Computed values

Crystal, Case, Functional, Remark, ΔE_mix vs. isostructural 2D Na2ReI6 and 2D Na2ReBr6 [meV per atom]
Na2ReI4Br2, two-dimensional (2D) nanosheet, DFT-PBE, doubtful: it includes the strain energy of another functional's geometry, 1.440